Calculated properties

1. gas-phase dissociation B(allyl)Cl2 → B(allyl)Cl + Cl: PBE0-D3(BJ)//ωB97X-D3(BJ) (remark: not checked against measurements) bond dissociation energy at 0 K 4.33 eV
2. AgO [P42/mmc], r2SCAN structure: LAK + Boltzmann transport with a constant mean free path (remark: not checked against measurements) transverse orbital magnetoresistance Δρ/ρ (averaged over three axes, with field times mean free path at 100 T nm) 0.72 %, transverse orbital magnetoresistance Δρ/ρ (averaged over three axes, with field times mean free path at 1000 T nm) 24 %, longitudinal orbital magnetoresistance Δρ/ρ (averaged over three axes, with field times mean free path at 100 T nm) 0.23 %, longitudinal orbital magnetoresistance Δρ/ρ (averaged over three axes, with field times mean free path at 1000 T nm) 7.7 %
3. gaseous InMe3(PH3), name: trimethyl(phosphine)indium: ωB97M-V without VV10//ωB97X-D3(BJ) (remark: not checked against measurements) mean static electronic polarizability 16.3 Å³
4. sublimation Al2(C5H9O2)2(Et)4(s) → Al2(C5H9O2)2(Et)4(g) (C5H9O2 has SMILES [O-]CC1CCCO1), molecular solid, P21/c, 4 f.u. per primitive cell: r²SCAN+rVV10//rev-vdW-DF2 (remark: the same calculation in rev-vdW-DF2 missed its lab check on differences between like compounds) static sublimation energy (no vibrations) 157.6 kJ/mol, sublimation enthalpy at 298 K (estimated as the static energy minus 2RT) 152.6 kJ/mol
5. β-Si3N4(0001) surface with 6.0 NH2 groups and 6.0 NH groups per nm², etch step (*N)2SiF2 + MeOH(g) → (*N)SiF2(OCH3) + *NH (MeOH breaking the Si-N back bond; once the site has reacted with 1 HF; the site also has a dative bond to *NH2), supercell cross-section 1.50 nm²: r²SCAN+rVV10 (remark: this method missed its lab check on barriers) activation barrier (from the adsorbed state) 1.87 eV, transition-state energy (relative to the separated reactants) 1.26 eV
6. (101)-oriented α-cristobalite SiO2 with a single-silanol surface concentration of 4.9 × 10¹⁴ cm⁻², Hf atom (in Cl3HHfLaO2; bonded to O and 3 Cl, and to O of the surface) of the adsorbed product of the step La-O-H* + HfCl4 → La-O-HfCl3* + HCl (earlier: LaCp3 binds at O-H and loses Cp as CpH, then H2O replaces the grafted group's Cp with OH, releasing CpH (twice)), at a coverage of 0.61/nm²: PBEsol ΔSCF on r²SCAN+rVV10 geometries (remark: not checked against measurements; the product may have lower forms; less sure, as electrons probably drifted into a level that the hole pulls down; less sure for a transition metal in a compound) core-level Hf 4f7/2 binding-energy shift (relative to Hf bonded to 4 Cl in gaseous HfCl4) -1.81 eV
7. bare Ru(0001) slab, Br atom (bonded to 3 Ru of the surface) of adsorbed atomic Br, at a coverage of 0.99/nm²: r²SCAN on r²SCAN+rVV10 geometries Bader charge of Br (ground state) -0.35 e, Bader charge of Br (with the core hole, counting its charge) 0.04 e, adsorbate's gain of Bader electrons with the core hole (which overstates the charge transfer) 0.61
8. ZnGaInO4 [P2/m], lithium incorporated on the zinc sublattice, cation-ordered structure, total magnetic moment 1 μB for q = 0 and 0 μB for q = -1: r2SCAN (remark: depends on the cell's size; such energies were too low in their lab check) vertical emission energy if radiative (electron capture at charge 0) 1.39 eV, vertical photoionization energy (hole release from charge 0) 0.40 eV
9. dissociation of adsorbed SiI2CH3 into adsorbed CH3 and SiI2 on Si-terminated C49 TiSi2(021) (lattice parameters a < c < b): harmonic transition-state theory on rev-vdW-DF2 (remark: this method missed its lab check on barriers; an adsorbate has partly split; further bonds break past the saddle) log10 of the backward rate constant in s⁻¹ (300 °C, per site at unit coverages) -3.6
10. fourth transition state in the aqueous cleavage of the Si-N bond of Si(OSiH3)(NH2)2-NHSiH3 (a cluster model of silicon oxynitride) by acid hydrolysis with H3O⁺, 3 further explicit waters, etchant at 1 mol/L, associative path; at this point: Si-O forms: ωB97M-V/SMD//B3LYP-D4 Si-N Wiberg bond order (bond to the leaving group) 0.73, intrinsic atomic orbital charge on the central Si 1.79 e, intrinsic atomic orbital charge on the leaving N -1.20 e, Si-O Wiberg bond order (forming bond) 0.13
11. second intermediate in the aqueous cleavage of the Si-N bond of Si(NH2)3-NH2 (a cluster model of silicon nitride) by HO2⁻ (keeping its O-O bond), 3 further explicit waters, etchant at 1 mol/L, associative path; at this point: adduct: ωB97M-V/SMD//B3LYP-D4 Si-N Wiberg bond order (bond to the leaving group) 0.72, intrinsic atomic orbital charge on the central Si 1.71 e, intrinsic atomic orbital charge on the leaving N -1.02 e, Si-O Wiberg bond order (new bond) 0.58
12. Nb2N [P-31m], Co migration by the vacancy mechanism, on Nb's site, paired with a vacancy of Nb: optB86b-vdW on r²SCAN geometries (remark: the same calculation in r2SCAN missed its lab check; a lower path may be missing) activation energy of diffusion at a fixed vacancy concentration 2.25 eV
13. amorphous In-Ga oxide (In:Ga = 1:5), 13 O atoms (those within 4 Å of the defect) at an O vacancy (charge +2; the missing O was bonded to 3 Ga; nearest metals Ga at 1.7 Å, Ga at 2.1 Å, Ga at 2.2 Å, Ga at 2.4 Å and Ga at 3.2 Å): r2SCAN (remark: not checked against measurements; a learned potential made the glass; without the cell's charged background, about 0.2 eV higher per unit of positive charge) mean initial-state O 1s binding-energy shift (relative to the same atoms without the defect) 0.32 eV
14. amorphous In-Ga-Zn oxide (In:Ga:Zn = 1:1:4), H atom (of a hydroxyl; nearest O at 0.979 and 2.30 Å; its O has Zn at 2.00 Å (which has 4 O), In at 2.28 Å (5 O), In at 2.42 Å (3 O)) at interstitial H (charge -1; as a hydroxyl; nearest metals Zn at 2.5 Å, Zn at 2.6 Å, In at 2.7 Å, In at 2.8 Å and Zn at 2.9 Å): r2SCAN (remark: such values missed their lab check, which had only other elements; a learned potential made the glass; it may ionize in a larger cell; metals trap two of the electrons, and in HSE06 such forms are almost never as stable as charge +1) quadrupole coupling C_Q of ²H 0.262 MHz, field-gradient asymmetry η 0.00
15. gaseous V(OiPr)2⁻, triplet, anion of: diisopropoxovanadium: ωB97X-D3(BJ) V-O distance (center to ligand) 1.808 Å, O-V-O angle 179 degrees
16. first-order saddle point along the gas-phase oxidative-addition pathway from Mo(CO)5 + HCl to MoHCl(CO)5, on the S = 0 spin surface: ωB97X-D3(BJ) Cl-H distance (breaking bond) 1.74 Å, Cl-H Mayer bond order (breaking bond) 0.31, Mo-Cl distance (forming bond) 2.54 Å, Mo-Cl Mayer bond order (forming bond) 0.68, Mo-H distance (forming bond) 1.74 Å, Mo-H Mayer bond order (forming bond) 0.49
17. the transition state in the aqueous cleavage of the Sn-O bond of Sn(OH)3-OSn(OH)3 (a cluster model of SnO2) by water (helped by NH3), 3 further explicit waters, etchant at 1 mol/L, hydrolysis; at this point: Sn-O breaks: B3LYP-D4/C-PCM Sn-O distance (bond to the leaving group) 3.110 Å, magnitude of the imaginary frequency 73 cm-1
18. GaN, potassium incorporated on the gallium sublattice: r²SCAN with HSE06 band edges + a polaron self-interaction correction (remark: the host's gap may be too narrow) transition level above valence band (-1/-2) 1.78 eV, transition level below conduction band (-1/-2) 1.43 eV
19. a-In–Ga–Zn–O with cation ratio In:Ga:Zn = 1:3:6, Zn atom (bonded to 4 O; 3.88 Å from the defect) at interstitial H (charge +1; as a hydroxyl; nearest metals Zn at 2.4 Å, Zn at 2.5 Å, Zn at 2.7 Å, Ga at 2.9 Å and In at 2.9 Å): r2SCAN (remark: such values missed their lab check; a learned potential made the glass) quadrupole coupling C_Q of ⁶⁷Zn 17.3 MHz, field-gradient asymmetry η 0.23
20. reaction NH3* + F* → NH2* + HF* on Ir(111) precovered with 13.6 F per nm², cell cross-section 1.03 nm^2: optB88-vdW//rev-vdW-DF2 (remark: the same calculation in rev-vdW-DF2 missed its lab check on clean surfaces' barriers; only an estimate, as no saddle converged) activation barrier from the separately adsorbed reactants 1.24 eV, energy of the transition state less that on the clean surface, both relative to the gas -1.31 eV
21. [In(C2H7NO)(H2O)4]³⁺(aq), octahedral, singlet, ligand bound by 1 alcohol OH and 1 amine N, protonated at coordinated alcohol O; ligand, in any protonation state: ethanolamine: ωB97M-V/SMD//B3LYP-D4 with 12 explicit outer waters (remark: a structure keeps a stray imaginary mode) total intrinsic atomic orbital charge on the outer waters 0.84 e
22. gaseous HfF(NH2), name: amidofluorohafnium: ωB97M-V//ωB97X-D3(BJ) (remark: the spin-orbit correction may lower a closed shell slightly too much) ground-state spin multiplicity 1
23. gas-phase dissociative ionization e⁻ + ZnEtI → ZnI + C2H5⁺ + 2 e⁻: B2GP-PLYP-D3(BJ)//ωB97X-D3(BJ) (remark: not checked against measurements) thermochemical threshold energy at 0 K 10.84 eV
24. monoclinic HfO2 [P2_1/c], nickel incorporated on the hafnium sublattice, charge -2, spin 1, about C1 symmetry, nucleus: O with 2 Hf at 1.99 to 2.01 Å and 1 Ni at 2.05 Å, 2.05 Å from the atom with the most spin: PBEsol on HSE06 geometries isotropic ¹⁷O hyperfine coupling a -20.6 MHz, axial ¹⁷O hyperfine coupling b (A∥ = a + 2b) -7.86 MHz, net spin on the atom (in its Voronoi cell) 0.089 electrons
25. the aqueous cleavage of the Si-O bond of Si(OH)2-O in the ring Si(OH)2O(SiH2O) (a cluster model of strained SiO2) by HF, 3 further explicit waters, etchant at 1 mol/L, associative path: LC-ωPBE-D3(BJ)/SMD//B3LYP-D4 (remark: this method missed its lab check; the change with temperature is unreliable) log10 of the Eyring rate per bond in s⁻¹ (80 °C, 1 mol/L of etchant) 6.5
26. amorphous In-Ga-Zn oxide (In:Ga:Zn = 3:1:2), In atom (bonded to 7 O at 2.06 to 2.45 Å), defect-free, quenched sample 1: r²SCAN with semicore states (remark: such values missed their lab check, which had only other elements; a learned potential made the glass) quadrupole coupling C_Q of ¹¹⁵In -310 MHz
27. the aqueous conversion of [Hg(C3H4N2)(OH)(H2O)]⁺ (T-shaped, singlet, ligand bound by 1 ring N, protonated at ring N) to [Hg(C3H4N2)(OH)]⁺ (linear, singlet, ligand bound by 1 ring N, protonated at ring N), balanced by liquid water; ligand, in any protonation state: imidazole: ωB97M-V/SMD//B3LYP-D4 with no outer waters (remark: not checked against measurements) standard Gibbs energy change at 25 °C -3.3 kJ/mol
28. cyclo[CH(O)CH2CH2CHCHCH]* + * → cyclo[CH(O)CH2CHCHCHCH]* + H* over Rh(111): harmonic transition-state theory on RPBE//rev-vdW-DF2 log10 of the forward rate constant in s⁻¹ (200 °C) 7.1, log10 of the forward rate constant in s⁻¹ (300 °C) 8.1, log10 of the forward rate constant in s⁻¹ (400 °C) 8.8, log10 of the backward rate constant in s⁻¹ (300 °C, per site at unit coverages) 7.4
29. YF3(010), reaction Y(Me2amd)* + 2 F* → Y vacancy + YF2(Me2amd)(g) (Me2amd = N,N'-dimethylacetamidinate) at a top Y atom (originally bonded to 8 F), 1.66 nm² cell: RPBE//r²SCAN+rVV10 (remark: not checked against measurements) desorption energy of the etch product 2.13 eV
30. CH4 on the bare palladium (111) surface, adsorbed without dissociation, 0.95/nm²: rev-vdW-DF2 (remark: the same calculation in r2SCAN+rVV10 missed its lab check) adsorption energy (negative if bound) -0.16 eV
31. LaIn3 [Pm-3m]: r²SCAN + Boltzmann transport with electron-phonon scattering (remark: this method missed its lab check) phonon-limited resistivity at 295 K 18.1 μΩ cm, electron mean free path at 295 K, as ρλ over the phonon-limited resistivity 6.81 nm
32. bare α-Al2O3(0001), Si atom (bonded to 2 H and 2 I, and to O of the surface) of intact adsorbed SiH2I2, coverage 0.73 per nm²: r²SCAN+rVV10 (remark: at best metastable, as a reacted form is lower) shortest bond length Si-H 1.54 Å, longest bond length Si-H 1.64 Å, shortest bond length Si-I 2.48 Å, longest bond length Si-I 2.62 Å, bond length Si-O (to the surface) 1.69 Å, height above the adsorbate-free surface's top heavy atom 1.8 Å